1. wurtzite ZnO alloyed with Cd at 8.33% of the cation sites, (0001) film at -2% biaxial strain, one quasi-random Zn44Cd4O48 cell, lowest unconstrained path found for polarization reversal in 48 formula units: HSE06 on r²SCAN+rVV10 geometries theoretical band gap (at the transition state) 2.3 eV
2. wurtzite Zn0.67Mg0.33O with Ce on 4.17% of the cation sites and compensating vacancies on 4.17% of the cation sites, stress-free, one quasi-random Zn28Mg16Ce2O48 cell, uniform polarization reversal through the layered hexagonal structure: HSE06 on r²SCAN+rVV10 geometries theoretical band gap (at the transition state) 3.1 eV
3. parallel bilayer of GaSe-type AlSe on GaSe in AbbA CaaC stacking, sites lettered from the bottom, anions in capitals, strained to a common lattice: HSE06 on r²SCAN+rVV10 geometries (remark: not checked against measurements) theoretical band gap 2.3 eV
4. cation-substituted wurtzite AlN with 12.5 Mg and 12.5 Zr atoms per 100 cation sites and the dopants filling whole columns normal to the basal plane, stress-free, Al36Mg6Zr6N48 cell, uniform polarization reversal through the layered hexagonal structure: HSE06 on r²SCAN+rVV10 geometries theoretical band gap (at the transition state) 3.0 eV
5. zinc and germanium co-doped zinc blende GaN, 16.7 at.% Zn and 16.7 at.% Ge on the cation sublattice, stress-free, one quasi-random Ga32Zn8Ge8N48 cell: HSE06 on r²SCAN+rVV10 geometries (remark: this method missed its lab check) theoretical band gap (counting any defect levels) 2.5 eV
6. antipolar orthorhombic (Pbca) ZrO2 with Tm on 6.25% of the cation sites and compensating vacancies on 1.56% of the O sites, stress-free, one quasi-random Zr30Tm2O63 cell: HSE06 on r²SCAN+rVV10 geometries (remark: not checked against measurements; 4f levels left out) theoretical band gap (counting any defect levels) 4.9 eV
7. wurtzite-type AlN with gallium substituted on 4.17% and lutetium on 4.17% of the cation sites, stress-free, one quasi-random Al44Ga2Lu2N48 cell: HSE06 on r²SCAN+rVV10 geometries (remark: this method missed its lab check) theoretical band gap (counting any defect levels) 5.3 eV
8. polar orthorhombic (Pca21) Hf0.5Zr0.5O2 with Ba on 3.12% of the cation sites and compensating vacancies on 1.56% of the O sites, (001) film at 0% biaxial strain, one quasi-random Zr16Hf15BaO63 cell, uniform polarization reversal with the polar and spacer layers swapping roles: HSE06 on r²SCAN+rVV10 geometries theoretical band gap (at the transition state) 5.4 eV
9. an antiparallel bilayer of CdCl2 on GaSe in AbbA CbA stacking, sites lettered from the bottom, anions in capitals, strained to a common lattice: HSE06 on r²SCAN+rVV10 geometries (remark: not checked against measurements) theoretical band gap 2.6 eV
10. Ga-doped antipolar orthorhombic Pbca ZrO2 with 12.5% Ga on the cation sites and 3.12% charge-compensating O vacancies on the O sites, clamped to the polar phase's (111) plane at -2% biaxial strain, in its own lowest orientation, one quasi-random Zr28Ga4O62 cell: HSE06 on r²SCAN+rVV10 geometries (remark: not checked against measurements) theoretical band gap (counting any defect levels) 5.3 eV
11. beryllium and zirconium co-doped zinc blende GaN, 25 at.% Be and 25 at.% Zr on the cation sublattice, stress-free, one quasi-random Ga24Be12Zr12N48 cell: HSE06 on r²SCAN+rVV10 geometries (remark: this method missed its lab check) theoretical band gap (counting any defect levels) 3.0 eV
12. (Sr, Nb):Hf0.5Zr0.5O2, antipolar orthorhombic Pbca, Sr/(all cations) = 6.25%, Nb/(all cations) = 12.5%, stress-free, one quasi-random Hf13Zr13Nb4Sr2O64 cell: DFT-LDA (remark: not checked against measurements) theoretical band gap (counting any defect levels) 2.6 eV
13. yttrium and phosphorus co-doped tetragonal-phase HfO2 (P42/nmc), at 3.12% and 3.12% of cation sites, respectively, stress-free, one quasi-random Hf30YPO64 cell: HSE06 on r²SCAN+rVV10 geometries (remark: not checked against measurements) theoretical band gap (counting any defect levels) 6.2 eV
14. monoclinic (P21/c) ZrO2 with Zn on 3.12% of the cation sites and Mo on 3.12% of the cation sites, stress-free, one quasi-random Zr30ZnMoO64 cell: HSE06 on r²SCAN+rVV10 geometries (remark: not checked against measurements) theoretical band gap (counting any defect levels) 3.0 eV
15. lanthanum and vanadium co-doped tetragonal-phase ZrO2 (P42/nmc), at 9.38% and 9.38% of cation sites, respectively, stress-free, one quasi-random Zr26La3V3O64 cell: DFT (PBEsol) (remark: not checked against measurements; the tetragonal cell is distorted, and is tetragonal only on average) theoretical band gap (counting any defect levels) 2.3 eV
16. wurtzite-type ZnO substituted with lithium on 8.33% of the cation sites and compensating oxygen vacancies on 4.17% of the oxygen sites, stress-free, one quasi-random Zn44Li4O46 cell, lowest unconstrained path found for polarization reversal in 48 formula units: HSE06 on r²SCAN+rVV10 geometries theoretical band gap (at the transition state) 2.5 eV